hybrid DFT (HSE06) run on hexagonal MnSc6SeTe in No. 189 finished: computed E_gap = 0.00 eV
PBE0-1/3 run on cubic Ba2CdO6U in No. 225 finished: computed E_gap = 5.44 eV
vdW-DF2 run on orthorhombic La4O8Pt in No. 65 finished: computed E_gap = 2.00 eV
r2SCAN+D3(BJ) run on Li2TlCl5 in I4mm finished: computed E_gap = 2.61 eV